the gas-phase reaction CH3CHCH2 → CH2CH + CH3 was studied in optB88-vdW//PBE0-D3(BJ) (remark: not checked against measurements), where its ΔH_rxn at 298 K equals 408.8 kJ mol⁻¹.

Within ωB97M(2)//PBE0-D3(BJ), the gas-phase reaction SiF2(CH3)2 → C2H6 + SiF2 (remark: not checked against measurements) is found to have a ΔH_rxn at 298 K of 204.4 kJ mol⁻¹.

the gas-phase reaction MoOF2 → MoOF + F was studied in PBE0-D3(BJ), where its ΔH_rxn at 298 K equals 528.4 kJ mol⁻¹ and its Δ_rS(298 K, 1 bar) equals 133 J/(mol K).

the gas-phase reaction ZnI2 + NH3 → ZnI(NH2) + HI was studied in PBE0-D3(BJ) (remark: not checked against measurements), where its heat of reaction at 298 K (ΔH, negative if exothermic) equals 133.8 kJ mol⁻¹ and its entropy change of the reaction at 298 K and 1 bar equals 20 J/(mol K).

the gas-phase reaction Ti(CH3)2Cp2 → TiCp2 + C2H6 was studied in PBE0-D3(BJ) (remark: not checked against measurements), where its ΔH_rxn at 298 K equals -1.1 kJ mol⁻¹ and its Δ_rS(298 K, 1 bar) equals 176 J/(mol K).

Within ωB97M(2)//PBE0-D3(BJ), the gas-phase reaction Al(N(CH3)2)2(iPr-amd) → Al(CH3CH(CH3)NC(CH3)NCHCH3)(N(CH3)2)2 + CH3 (iPr-amd: N,N'-diisopropylacetamidinate) (remark: not checked against measurements) is found to have a ΔH_rxn at 298 K of 332.8 kJ mol⁻¹.

Within PBE0-D3(BJ), the gas-phase reaction SiH3(NHMe) → SiH4 + HN=CH2 (remark: not checked against measurements) is found to have a heat of reaction at 298 K (ΔH, negative if exothermic) of 160.0 kJ mol⁻¹ and an entropy change of the reaction at 298 K and 1 bar of 126 J/(mol K).

Within PBE0-D3(BJ), the gas-phase reaction Co(CH2CHCH2)(CO)3 → Co(CH2CHCH2)(CO)2 + CO (remark: the same calculation in ωB97M-V missed its lab check) is found to have a ΔH_rxn at 298 K of 103.1 kJ mol⁻¹ and a Δ_rS(298 K, 1 bar) of 154 J/(mol K).